DFT results

crystal & space group & case & theory & distance from the Ag atom to its nearest neighbour, Se (charge -1) [Å] & displacement of the Ag atom from the lattice site (charge -1) [Å] \\
\hline
MgZnSe2 & P-4m2 & Ag on Zn's site, an ordered alloy & DD-RSH-CAM & 2.62 & 0.02 \\